First-principles data

ZnO, Ag$_{Zn}$-V$_{Zn}$ complex, charge 0, spin 1/2, about Cs symmetry, nucleus: Zn with 4 O at 1.94 to 2.01 Å, 2.01 Å from the atom with the most spin; HSE06 (remark: the isotropic part lacks core polarization); ⁶⁷Zn A-tensor principal value closest to zero -15.6 MHz; ⁶⁷Zn HFC tensor eigenvalue of intermediate magnitude -16.3 MHz; principal component of A(⁶⁷Zn) with the largest absolute value -20.5 MHz